Simulation summary

With r²SCAN, we obtain for Rh₃Te₂ [Cmcm, orthorhombic] a width of the hyperbolic range of photon energy of 0.00 eV, a chroma C* of 2, a lightness L* of 78, a redness a* of 1, a yellowness b* of -2 and a least plasma energy over polarisations of 3.00 eV.